First-principles data

amorphous Ga₂O₃, O atom (bonded to 3 Ga; 3.22 Å from the defect) at an O vacancy holding two H (charge +2; as one H on metal and a hydroxyl; the missing O was bonded to 3 Ga; nearest metals Ga at 1.8 Å, Ga at 1.9 Å, Ga at 2.2 Å, Ga at 2.8 Å and Ga at 2.9 Å) by r²SCAN (remark: not checked against measurements; a learned potential made the glass; without the cell's charged background, about 0.2 eV higher per unit of positive charge; with the core hole its sign may differ) -> initial-state O 1s core-level shift (CLS) from the mean O binding energy in the defect-free film 0.00 eV, O 1s binding energy shift in the initial-state approximation, relative to the same atom without the defect 0.09 eV
H-terminated Si(110) (one H per top-layer Si atom), SnCl4 adsorbed, in-plane cell area 1.25 nm² by transition-state theory on optB88-vdW//r2SCAN+rVV10 (remark: not checked against measurements) -> log10 of the rate coefficient for molecular desorption in s⁻¹ at 150 °C 11.6, log10 of the rate coefficient for molecular desorption in s⁻¹ at 250 °C 12.5, log10 of the rate coefficient for molecular desorption in s⁻¹ at 350 °C 13.0
fluorinated (111) surface of cubic bixbyite Y₂O₃, 3.1 F atoms/nm², reaction Y* + F* + HCl(g) → YCl* + HF(g) at a top Y atom (originally bonded to 3 O and 3 F), 1.94 nm² slab cell by RPBE//r2SCAN+rVV10 (remark: not checked against measurements) -> ΔE of ligand uptake 0.18 eV
Mo–Pd pair (neutral atoms, isolated), interaction energy as a fraction of the bare internuclear repulsion, lowest state identified by scalar-relativistic r2SCAN (remark: not checked against measurements) -> Coulomb screening function at an internuclear distance of 2.2 Å -0.000114
4H-SiC (space group P63mc), interstitial As, in the lowest form on its migration path by PBEsol (remark: a rival form or path lies close; the supercell may bias an open shell's anisotropy; not checked against measurements) -> lowest principal elastic dipole moment at charge +1 and EF = Ev (positive sign: defect expands the lattice) 31.6 eV, intermediate principal value of the force dipole tensor (elastic dipole, positive for dilation of the crystal) in the +1 charge state, EF at the valence band top 32.0 eV, P1 in the +1 charge state for EF = Ev (elastic dipole principal values ordered P1 ≥ P2 ≥ P3, positive for dilatation of the crystal) 50.6 eV
amorphous In-Ga-Zn oxide (In:Ga:Zn = 2:1:3), In atom (bonded to 6 O at 2.10 to 2.30 Å), defect-free, quenched sample 1 by HSE06 on r2SCAN geometries (remark: such values missed their lab check, which had only other elements; a learned potential made the glass) -> ¹¹⁵In quadrupolar coupling constant C_Q -228 MHz
sinoite (Si₂N₂O), oxygen divacancy (VO–VO), charge +1, spin 1/2, about Cs symmetry, nucleus: N with 3 Si at 1.69 to 1.78 Å, 1.69 Å from the atom with the most spin, mean of 2 alike by r2SCAN on HSE06 geometries (remark: this charge is never the stable one; in a test radical the isotropic part was over 25% off the all-electron value) -> ¹⁴N isotropic hyperfine coupling constant 14.3 MHz, b(¹⁴N) in A∥ = a + 2b 3.24 MHz
amorphous InGaZnO4 (cooled at 270 K/ps), O atom (neighbours Ga at 1.81 Å (which has 4 O), Ga at 1.82 Å (4 O), Zn at 2.00 Å (4 O); 2.37 Å from the defect) at an O vacancy (charge +2; the missing O was bonded to 1 In, 1 Ga and 1 Zn; nearest metals Zn at 2.0 Å, In at 2.3 Å, Ga at 2.5 Å, Zn at 3.1 Å and In at 3.3 Å), 1 eV broadening, energy scale calibrated to ZnO's measured peak by LAK with a full core hole on r2SCAN geometries (remark: such values missed their lab check; a learned potential made the glass) -> rising-edge energy at 0.25 Mb in the O K-edge absorption spectrum 532.45 eV, centre of gravity of the oxygen K-edge X-ray absorption spectrum over 528–548 eV 538.79 eV, 1st peak energy in O K-XANES (of 2 peaks) 535.1 eV, photon energy of O K-edge absorption peak 2 of 2 541.4 eV
monoclinic ZrO₂, hydrogen–fluorine complex (Hᵢ–F_O), lowest-energy configuration for each charge state by HSE06 (remark: not checked against measurements) -> lowest eigenvalue of the elastic dipole tensor in charge state 0 (positive for lattice expansion) -1.8 eV, P2 (q = 0), elastic dipole tensor eigenvalue with P1 ≤ P2 ≤ P3 (positive for expansion) 0.9 eV, maximum eigenvalue of the elastic dipole tensor Pij for q = 0 (positive = expansive) 6.2 eV
indium zinc oxide (amorphous, 1 In per 3 Zn), O atom (bonded to 1 In and 3 Zn; 3.33 Å from the defect) at an O vacancy holding one H (charge -1; as H on metal; the missing O was bonded to 1 In and 3 Zn; nearest metals Zn at 1.5 Å, Zn at 2.0 Å, Zn at 2.1 Å, In at 2.1 Å and In at 3.5 Å) by r²SCAN (remark: such values missed their lab check; a learned potential made the glass; it may ionize in a larger cell; metals trap two of the electrons, and in HSE06 such forms are almost never as stable as charge +1; the sign means little, as η is near 1) -> ¹⁷O quadrupole coupling constant (C_Q) 2.85 MHz, electric-field-gradient (EFG) asymmetry η 0.92
the aqueous cleavage of the Ti-N bond of Ti(OH)3-NH2 (a cluster model of the oxidised surface of a nitride of Ti) by F⁻, 3 further explicit waters, etchant at 1 mol/L, a path on which the metal first binds the new group by ωB97M-V/SMD//B3LYP-D4 (remark: this method missed its lab check; the metal has fewer neighbors than in many solids, so may react far more easily than its film; the metal may hold too few waters; ωB97M-V's barriers on metals are below measured ones) -> contribution of the gas-phase electronic energy to Δ‡G at T = 25 °C -27.6 kJ mol⁻¹, solvation contribution to the Gibbs free energy of activation (implicit solvent, 25 °C) 59.4 kJ mol⁻¹, ΔZPE term of the free-energy barrier ΔG‡ at 25 °C -5.5 kJ mol⁻¹, thermal enthalpy contribution to ΔG‡ at 25 °C 0.9 kJ mol⁻¹, entropic component of the activation free energy (−TΔS, 25 °C) -3.7 kJ mol⁻¹
baddeleyite-type HfO₂, phosphorus on the hafnium site (PHf), defect charge +1, P in a relaxed off-site position, scattering by free carriers excluded, 1e20 defects per cm³ by r2SCAN + T-matrix and Boltzmann transport (remark: this method missed its lab check on dopants that give free carriers; the defect's scattering is probably a little low; the host's anharmonic force constants fit less well than usual) -> average phonon-defect scattering rate at 1.5 THz 23 ns⁻¹, average phonon-defect scattering rate at 2 THz 95 ns⁻¹, average phonon-defect scattering rate at 3 THz 110 ns⁻¹, average phonon-defect scattering rate at 4 THz 120 ns⁻¹, average phonon-defect scattering rate at 6 THz 140 ns⁻¹, average phonon-defect scattering rate at 8 THz 180 ns⁻¹